[r²SCAN+rVV10] CaPtP in Pmc21: heat of formation = -1.27 eV/atom
[DFT (r2SCAN)] Rh2IrZnAl2 in P4/mmm: r2SCAN resistivity of a square wire of width 8 nm at room temperature = 18.6 μΩ·cm